r2SCAN run on Mg4Ag5Bi (P4/mmm) finished: ΔH_f = -0.12 eV/atom
r²SCAN+rVV10 run on In2Sb2Ga2Te9 (C2/m) (remark: doubtful: it includes the strain energy of another functional's geometry) finished: ΔH_f = -0.26 eV/atom
HSE06 run on GaAl5 (P-6m2) (remark: doubtful: it includes the strain energy of another functional's geometry) finished: ΔH_f = 0.06 eV/atom
r²SCAN+D3(BJ) run on VSe2H (R3m), sheet, 1 layer finished: ΔH_f = -0.54 eV/atom
PBEsol run on Sc2PAs (P6_3/mmc) finished: ΔH_f = -1.44 eV/atom
MS-PBEl run on CsK2At3 (P-3m1) (remark: doubtful: it includes the strain energy of another functional's geometry) finished: ΔH_f = -1.60 eV/atom
TM run on CaTl2I4 (C2/m) (remark: doubtful: it includes the strain energy of another functional's geometry) finished: ΔH_f = -1.22 eV/atom
LDA run on CaAgP (P-62m) finished: ΔH_f = -0.86 eV/atom
PBEsol run on Au5AgZn4 (P4/mmm) finished: ΔH_f = -0.19 eV/atom
PET-OMat-S (machine-learned potential) run on Ca3Ir2B (C2/c) finished: ΔH_f = -0.43 eV/atom
MACE-MPA-0 (machine-learned potential) run on La2YScO6 (P2_1/c) finished: ΔH_f = -3.65 eV/atom
SevenNet-l3i5 (machine-learned potential) run on SrCaNiSi3 (P-62m) finished: ΔH_f = -0.50 eV/atom